DFT results

| Formula | Symmetry | Case | Method | Remark | Formation enthalpy [eV] |
|---|---|---|---|---|---|
| TiMo2Pt | P42/mmc | neutral Ti vacancy, 32-atom cell, from the pure elements | PET-MAD-S 1.6 (machine-learned potential) | - | 2.88 |
| Ti2As | P31m | neutral As vacancy (site 2 of 2), 54-atom cell, As-rich | DFT-r2SCAN | - | 3.46 |
| TaWRu6 | P4/mmm | neutral Ta vacancy, 32-atom cell, from the pure elements | DFT-PBEsol | - | 4.94 |
| Al$_{7}$Ni$_{5}$Rh$_{2}$ | P2/m, No. 10 | neutral vacancy on the Al sublattice (VAl) (site 2 of 4), 28 atoms per supercell, pure elements as reference | DFT-PBEsol | - | 2.77 |
| Ni$_{3}$Pd$_{3}$Ge$_{2}$Si | P31m, No. 157 | neutral N interstitial defect ($\mathrm{N_{i}}$), 27 atoms per supercell, pure elements as reference | DFT-r2SCAN | - | 3.41 |
| In$_{2}$Cu$_{5}$Ni | P4/mmm, No. 123 | neutral vacancy on the In sublattice (VIn) (next to 12 Cu), 32 atoms per supercell, pure elements as reference | DFT-HSE06 | doubtful: it includes the strain energy of another functional's geometry | 1.24 |
| GaPt$_{6}$Ti | P4/mmm, No. 123 | neutral Ga antisite on the Pt site (GaPt) (next to 2 Ga, 8 Pt and 2 Ti), 32 atoms per supercell, pure elements as reference | DFT-HSE06 | doubtful: it includes the strain energy of another functional's geometry | -0.66 |
| ZrNiF$_{6}$ | R$\bar{3}$, No. 148 | neutral vacancy on the Zr sublattice (VZr), 32 atoms per supercell, pure elements as reference | DFT-PBEsol | doubtful: two programs disagree under PBEsol | 16.38 |
| MoPt2Si3 | Pmc21 | neutral Pt-on-Si antisite (next to 2 Mo, 4 Pt and 2 Si), 24-atom cell, from the pure elements | WC | doubtful: it includes the strain energy of another functional's geometry | 2.21 |
| Cu$_{6}$Pt | R$\bar{3}$m, No. 166 | neutral Pt antisite on the Cu site (PtCu) (site 2 of 3), Cu-rich case, periodic cell with 28 atoms | PET-OMat-S (machine-learned potential) | - | 0.26 |
| Pt$_{5}$Ge | C2/m, No. 12 | neutral vacancy on the Pt sublattice (VPt) (next to 1 Ge and 11 Pt), Pt-rich case, periodic cell with 36 atoms | DFT-r2SCAN | - | 0.71 |
| InAu$_{6}$Mg | P$\bar{6}$m2, No. 187 | neutral vacancy on the Au sublattice (VAu) (site 1 of 2), 24 atoms per supercell, pure elements as reference | DFT-r2SCAN | - | 0.38 |
| ordered Ni$_{2}$Ge$_{0.75}$Si$_{0.25}$ | Imm2, No. 44 | neutral vacancy on the Ni sublattice (VNi) (site 2 of 5), 36 atoms per supercell, pure elements as reference | OFR2 | doubtful: it includes the strain energy of another functional's geometry | 0.34 |
| Ir$_{2}$CaBa$_{3}$O$_{9}$ | P$\bar{3}$m1, No. 164 | neutral vacancy on the Ba sublattice (VBa) (site 2 of 2), 30 atoms per supercell, pure elements as reference | DFT-PBEsol | doubtful | 6.63 |
| TlKCl$_{2}$ | P4/mmm, No. 123 | neutral vacancy on the Cl sublattice (VCl), 32 atoms per supercell, pure elements as reference | DFT-PBEsol | - | 3.51 |
| Ta6NbWC8 | Immm | neutral Ta vacancy (site 1 of 3), 32-atom cell, from the pure elements | TM | doubtful: it includes the strain energy of another functional's geometry | 4.32 |
| ordered ZnS$_{0.625}$Se$_{0.375}$ | R3m, No. 160 | neutral vacancy on the Se sublattice (VSe) (site 3 of 3), 48 atoms per supercell, pure elements as reference | DFT-r2SCAN | - | 3.69 |
| Zn$_{2}$PdTa | P4/mmm, No. 123 | neutral Zn antisite on the Ta site (ZnTa), 32 atoms per supercell, pure elements as reference | DFT-HSE06 | doubtful: it includes the strain energy of another functional's geometry | 0.41 |
| V$_{2}$Nb | Fd$\bar{3}$m, No. 227 | neutral H interstitial defect ($\mathrm{H_{i}}$), Nb-rich case, periodic cell with 24 atoms | PET-MAD-S 1.6 (machine-learned potential) | - | -0.44 |
| ordered Sn$_{0.5}$Ge$_{0.5}$Se$_{2}$ | P$\bar{4}$2c, No. 112 | neutral vacancy on the Se sublattice (VSe), 24 atoms per supercell, pure elements as reference | DFT-PBEsol | - | 1.11 |
| Zr6PtGe2 | P31m | neutral Zr vacancy (11-fold site), 27-atom cell, from the pure elements | DFT-PBEsol | - | 3.39 |
| Zn$_{2}$AuMg$_{5}$ | Fmmm, No. 69 | neutral Au interstitial ($\mathrm{Au_{i}}$), 32 atoms per supercell, pure elements as reference | r²SCAN+SOC | doubtful: it includes the strain energy of another functional's geometry | 0.01 |
| CsCaI$_{3}$ (caesium calcium iodide) | R$\bar{3}$c, No. 167 | neutral I interstitial ($\mathrm{I_{i}}$), 30 atoms per supercell, pure elements as reference | DFT-PBEsol | doubtful: the cell, or its vacuum, may be too small for this result | 0.64 |
| Mo$_{2}$W$_{3}$Ta$_{3}$ | P$\bar{1}$, No. 2 | neutral Mo antisite on the Ta site (MoTa) (next to 2 Mo and 6 W), 32 atoms per supercell, pure elements as reference | BEEF-vdW | doubtful: it includes the strain energy of another functional's geometry | 0.07 |
| IrPdZnSn | I-4m2 | neutral Zn-on-Ir antisite, 32-atom cell, from the pure elements | r²SCAN+D3(BJ) | - | 1.28 |
| Y2Pt4InGa3 | P-4m2 | neutral Pt vacancy (site 3 of 3), 30-atom cell, from the pure elements | MACE-MPA-0 (machine-learned potential) | - | 1.87 |
| ordered MoVS$_{1.5}$Te$_{2.5}$ | P3m1, No. 156 | neutral vanadium antisite on the Te site (site 5 of 5), 36 atoms per supercell, pure elements as reference | r²SCAN+rVV10 | doubtful: it includes the strain energy of another functional's geometry | 1.66 |
| ordered ZnSe$_{0.75}$Te$_{0.25}$ | Amm2, No. 38 | neutral vacancy on the Se sublattice (VSe) (site 2 of 2), 32 atoms per supercell, pure elements as reference | DFT-r2SCAN | - | 3.81 |
| Ni$_{3}$CaSi$_{2}$ | P6/mmm, No. 191 | neutral N interstitial defect ($\mathrm{N_{i}}$), 36 atoms per supercell, pure elements as reference | DFT (LDA) | doubtful: it includes the strain energy of another functional's geometry | -0.91 |
| AlRu$_{6}$Ti$_{5}$ | Immm, No. 71 | neutral vacancy on the Ti sublattice (VTi) (site 1 of 3), 24 atoms per supercell, pure elements as reference | AM05 | doubtful: it includes the strain energy of another functional's geometry | 5.36 |
| Zn7Se6Te | Imm2 | neutral Zn vacancy (site 3 of 4), 28-atom cell, from the pure elements | PET-OMat-S+D3(BJ) (machine-learned potential) | - | 2.21 |
| Al$_{3}$Pd$_{4}$La$_{2}$Si | P$\bar{4}$m2, No. 115 | neutral Al antisite on the La site (AlLa), 30 atoms per supercell, pure elements as reference | DFT-HSE06 | doubtful: it includes the strain energy of another functional's geometry | 3.14 |